[r2SCAN] hexagonal tantalum nitride TaN (P-6m2), cleavage along a (10-10) plane doped with F at N sites, WC-type structure, 2.95 F per nm² or 1 per 4 primitive cells of the plane, neutral cell, cut between atomic planes 1.70 Å apart, with N outermost on one side and Ta on the other (remark: not checked against measurements; r2SCAN probably overstates the clean faces' magnetism; the clean faces are a reconstruction, which may need heat to form): segregation energy per F atom from the bulk to the relaxed fracture surface (negative for an embrittler) = -4.85 eV, relaxed (W_sep − W_sep,pure)/W_sep,pure = -55.0 %, relaxed W_sep (total for the two surfaces) = 1.875 J/m^2
[DD-PBE0 on HSE06 geometries] wurtzite GaN (P63mc), Ca on Ga's site next to interstitial F, charge -1, spin 1/2, about C1 symmetry, nucleus: N with 4 Ga at 1.94 to 1.96 Å, 2.72 Å from the atom with the most spin: ¹⁴N Fermi contact hyperfine constant = 12.5 MHz, ¹⁴N anisotropic hyperfine constant b (A∥ = a + 2b) = 5.46 MHz, local spin population from Voronoi analysis = 0.101 electrons
[r2SCAN molecular dynamics] α-cristobalite SiO2(101) bearing 4.9 single silanols per nm² plus 2.5 added HCl per nm², one impact of a neutral 25 eV Ar atom, incident along the normal, on a line that passes 1.64 Å from O 0.3 Å below the top and 1.97 Å from H at the top, slab at 0 K (remark: the total energy wasn't well conserved; one trajectory, not a mean): maximum Si recoil energy in the slab = 1.56 eV, maximum O recoil energy in the slab = 4.80 eV, maximum Cl recoil energy in the slab = 1.02 eV, maximum H recoil energy in the slab = 0.35 eV
[rev-vdW-DF2//r2SCAN+rVV10] Si(111):OH (one OH bound to each first-layer Si), etch step (*Si)3Si(OH) + H2O(g) → (*Si)2Si(OH)2 + *SiH (H2O breaking the Si-Si back bond), 1.15 nm² cell (remark: r2SCAN+rVV10 missed its lab check on barriers): activation energy from the adsorbed state = 1.86 eV, transition-state energy relative to the separated reactants = 1.05 eV, backward barrier = 1.48 eV
[r2SCAN ΔSCF] zinc-blende GaAs (F-43m), N on As's site next to Zn on Ga's site, charge -1, atom: N with 3 Ga at 2.02 Å and 1 Zn at 2.12 Å, part of the defect (remark: such values missed their lab check; one k-point can split like atoms by about 0.3 eV): ΔE_B(N 1s) relative to N_As (q = 0) = -0.51 eV, initial-state N 1s binding-energy shift with respect to the N_As defect with charge 0 = -0.60 eV, core-hole screening contribution to the N 1s binding-energy shift with respect to substitutional N_As with charge 0 = 0.09 eV
[r2SCAN+rVV10//rev-vdW-DF2] dissociation of adsorbed Zr(CH3CH(CH2)CH3)F3 into adsorbed ZrF3 and adsorbed CH3CH(CH2)CH3 on Al-terminated D023-ZrAl3(110) (remark: the same calculation in rev-vdW-DF2 missed its lab check): activation energy from the adsorbed reactant = 1.29 eV
[RPBE on rescaled rev-vdW-DF2 geometries] Ni substituting for one Si atom at a depth of 5.0 Å in Si/Ti-terminated TiSi(210), axes b < c < a (remark: the same calculation in rev-vdW-DF2 missed its lab check on pure metals): E_f(Ni_Si) referenced to solid Si and FM bulk Ni = 0.79 eV
[RPBE] Co_W substitutional defect at the (112) symmetric [1-10]-tilt grain boundary in C11b WSi2, one solute atom per 0.82 nm² (remark: not checked against measurements): ΔW_sep per solute atom (Rice-Wang), solute at the most stable site of either fracture surface, negative for embrittlement = -1.22 eV
[r2SCAN] AlP (F-43m) at a substitutional O doping level of 7.6×10²⁰ cm⁻³ (P-site dopant fraction x = 3.12%), periodic array of neutral dopants, at the undoped r2SCAN lattice, site symmetry 3m (remark: not checked against measurements): average O nearest-neighbor distance = 2.225 Å, shortest bond length around O = 1.909 Å, maximum O–ligand bond length = 3.173 Å, displacement of the O atom from its ideal lattice site = 0.66 Å, total magnetization per dopant atom = 1 μ_B, mean undoped-host bond length at the substitution site = 2.372 Å
[r2SCAN+rVV10] MoF6 on unpassivated MgO(100), coverage 0.71 per nm², intact (remark: not checked against measurements; a bond of the surface opens): energy of adsorption, negative when adsorption is favorable = -2.39 eV
[PBEsol] hydroxylated (1-102) face of α-Al2O3 with 4.1 singly coordinated and 4.1 multiply coordinated OH groups per nm², band of the bend of OH bonded to three Al (the higher in wavenumber of 2 such; 4 modes per cell) at the reacting site before the step O-H* + HfCl4 → O-HfCl3* + HCl, 1.2 nm² cell (remark: not checked against measurements; rough, from few k-points): sum of the two in-plane components of the infrared intensity per cell = 1900 km/mol
[LC-ωPBE-D3(BJ)/SMD//B3LYP-D4 with no outer waters] aqueous conversion of [Ca(C4H4O6)(OH)(H2O)4]⁻ (distorted octahedral, singlet, ligand bound by 1 carboxyl O, protonated at alcohol O ×2) to [Ca(C4H3O6)(H2O)5]⁻ (pentagonal bipyramidal, singlet, ligand bound by 1 alcohol O and 1 carboxyl O, protonated at alcohol O), balanced by liquid water; ligand, in any protonation state: L-tartrate (remark: not checked against measurements): standard-state Gibbs free energy change (25 °C) = 4.7 kJ mol⁻¹
[binary-encounter-Bethe (BEB) theory on G0W0 levels//ωB97X-D3(BJ)] gaseous Sn(OtBu)2, name: bis(tert-butoxo)tin (remark: not checked against measurements): total electron-impact ionization cross section at 10 eV = 0.191 Å², total electron-impact ionization cross section at 12 eV = 1.17 Å², total electron-impact ionization cross section at 15 eV = 4.32 Å², total electron-impact ionization cross section at 20 eV = 11.5 Å², total electron-impact ionization cross section at 30 eV = 21.6 Å², total electron-impact ionization cross section at 50 eV = 29.8 Å²
[B3LYP-D4/C-PCM] the intermediate in the aqueous cleavage of the Si-N bond of Si(OH)3-NHSiH3 (a cluster model of silicon nitride) by H3PO4, 4 further explicit waters, etchant at 1 mol/L, associative path; at this point: adduct: d(Si–N) for the bond to the leaving group = 1.980 Å
[r2SCAN] GaP (F-43m), interstitial Cu at the P core of the 30° Shockley partial, Burgers vector 1/6⟨112⟩, line along ⟨110⟩, glide plane (111), core structure: glide set, with its core atoms paired along the line, one defect per 15.4 Å of line (remark: not checked against measurements): ε(+1/0) − E_VBM in the bulk = 1.69 eV, ε(0/-1) − E_VBM in the bulk = 1.70 eV
[r2SCAN] amorphous oxide with a metal composition of In:Ga:Zn = 1:1:2, Zn atom (bonded to 4 O; 2.54 Å from the defect) at interstitial H (charge +1; as a hydroxyl; nearest metals Ga at 2.4 Å, Zn at 2.5 Å, Ga at 2.7 Å, Zn at 2.8 Å and In at 2.9 Å) (remark: such values missed their lab check; a learned potential made the glass): QCC C_Q for Zn-67 = 18.9 MHz, quadrupole asymmetry parameter η = 0.56